Calculated properties

PET-OMat-S (machine-learned potential) gives Al4AsP3 [P3m1] a bulk modulus K of 77 GPa. rVV10 predicts that 1T-TaSe$_{2}$ (+1.6% uniaxial strain along [11-20], other dimensions held) (remark: without LO-TO splitting) has a top zone-centre optical mode of 247 cm^-1. PET-OMAD-S (machine-learned potential) predicts that Pb6ZnS2Se5 [R3m] has a heat of formation of -0.36 eV/atom. HISS gives Pt$_{3}$Re [I4/mmm] a θ$_{D}$ from elastic constants of 371.8 K.